Pb3Ge3WO12 (R3) | PET-OMat-S (machine-learned potential) | shear modulus (VRH average) 9.46 GPa | VRH-averaged elastic modulus E 25.38 GPa | second-order elastic constant C<sub>11</sub> 37.00 GPa | second-order elastic constant C<sub>12</sub> 22.44 GPa | second-order elastic constant C<sub>13</sub> 16.25 GPa | second-order elastic constant C<sub>33</sub> 57.76 GPa
rutile manganese(II) fluoride (P4<sub>2</sub>/mnm) | DFT (PBE) | shear modulus (VRH average) 27.13 GPa | VRH-averaged elastic modulus E 73.63 GPa | maximum site-projected spin moment 4.545 Bohr magnetons | ν<sub>VRH</sub> 0.357 | longitudinal acoustic velocity (polycrystalline average) 5.655 km/s; vs expt.: shear modulus = 29.99 GPa (rutile, 293 K, Hill average of single-crystal constants, pulse ultrasonic), ordered moment = 5 μB (rutile, for Mn), Poisson's ratio = 0.346 (rutile, 298 K, Hill average from single-crystal elastic constants, ultrasonic pulse), longitudinal speed of sound = 5.738 km/s (rutile, 298 K, isotropic Hill average from single-crystal elastic constants, resonance)
Al3 Ga1 In2 N6 (Cm) | PET-OMat-S (machine-learned potential) | shear modulus (VRH average) 91.13 GPa | VRH-averaged elastic modulus E 229.5 GPa
Al3 Ga1 O8 Zn2 (Cm) | MACE-MPA-0+D3(BJ) (machine-learned potential) | shear modulus (VRH average) 73.16 GPa | VRH-averaged elastic modulus E 194.9 GPa
Na<sub>3</sub>SbS<sub>4</sub> (sodium thioantimonate) (I-43m) | MACE-MPA-0+D3(BJ) (machine-learned potential) | shear modulus (VRH average) 8.93 GPa | VRH-averaged elastic modulus E 24.31 GPa | second-order elastic constant C<sub>11</sub> 50.70 GPa | second-order elastic constant C<sub>12</sub> 18.49 GPa | second-order elastic constant C<sub>44</sub> 5.88 GPa | ν<sub>VRH</sub> 0.361
TaTe<sub>4</sub> (tantalum tetratelluride) (P4/mcc) | DFT (PBE) | shear modulus (VRH average) 20.33 GPa | VRH-averaged elastic modulus E 50.67 GPa | second-order elastic constant C<sub>11</sub> 72.28 GPa | second-order elastic constant C<sub>12</sub> 16.60 GPa | second-order elastic constant C<sub>13</sub> 8.18 GPa | second-order elastic constant C<sub>33</sub> 89.16 GPa
As1 Ca1 Mn2 P1 (P3m1) | MACE-MPA-0 (machine-learned potential) | shear modulus (VRH average) 36.66 GPa | VRH-averaged elastic modulus E 91.83 GPa | second-order elastic constant C<sub>11</sub> 96.03 GPa | second-order elastic constant C<sub>12</sub> 40.58 GPa | second-order elastic constant C<sub>13</sub> 36.88 GPa | second-order elastic constant C<sub>33</sub> 142.4 GPa
Ga3NAs2 (I-4m2), on the lattice of Al3NAs2 | PET-OMat-S (machine-learned potential) | shear modulus (VRH average) 51.79 GPa | VRH-averaged elastic modulus E 132.6 GPa | second-order elastic constant C<sub>11</sub> 192.4 GPa | second-order elastic constant C<sub>12</sub> 41.58 GPa | second-order elastic constant C<sub>13</sub> 74.50 GPa | second-order elastic constant C<sub>33</sub> 140.8 GPa
Si4 Ta1 V1 (C2/m) | SevenNet-0 (machine-learned potential) | shear modulus (VRH average) 64.00 GPa | VRH-averaged elastic modulus E 171.9 GPa | ν<sub>VRH</sub> 0.343 | longitudinal acoustic velocity (polycrystalline average) 6.253 km/s | aggregate shear-wave velocity V<sub>S</sub> 3.055 km/s | Debye characteristic temperature from elastic data 425.0 K
Al2 Lu1 O6 Sc1 (P3m1) | SevenNet-l3i5 (machine-learned potential) | shear modulus (VRH average) 47.91 GPa | VRH-averaged elastic modulus E 120.7 GPa | second-order elastic constant C<sub>11</sub> 292.4 GPa | second-order elastic constant C<sub>12</sub> 115.5 GPa | second-order elastic constant C<sub>13</sub> 34.04 GPa | second-order elastic constant C<sub>33</sub> 58.52 GPa
As1 In3 Sb2 (I-4m2) | r2SCAN+D4 (remark: doubtful) | shear modulus (VRH average) 22.18 GPa | VRH-averaged elastic modulus E 57.76 GPa | second-order elastic constant C<sub>11</sub> 81.45 GPa | second-order elastic constant C<sub>12</sub> 27.32 GPa | second-order elastic constant C<sub>13</sub> 37.91 GPa | second-order elastic constant C<sub>33</sub> 68.80 GPa
Al2 Ir1 Rh1 (P4/mmm) | PET-OMat-S (machine-learned potential) | shear modulus (VRH average) 97.04 GPa | VRH-averaged elastic modulus E 252.0 GPa | second-order elastic constant C<sub>11</sub> 349.2 GPa | second-order elastic constant C<sub>12</sub> 115.0 GPa | second-order elastic constant C<sub>13</sub> 159.6 GPa | second-order elastic constant C<sub>33</sub> 310.1 GPa